compound, space group, case, method, remark, ionization potential (IP) [eV]
monoclinic GdRuO4, P21/c, "(001) face, 3.6 Å slab", DFT (r2SCAN), not the ground state, 4.72
Na2TlPS4, I-42m, "(100) surface, 14.1 Å film", DFT (r2SCAN), -, 5.94
Pb2CdSSe2, I4mm, "(110) surface, 11.9 Å film", hybrid DFT (HSE06), -, 4.77
rhombohedral La2CoAlO6, R-3, "(11-20) face, 8.0 Å slab", r2SCAN+rVV10, -, 5.60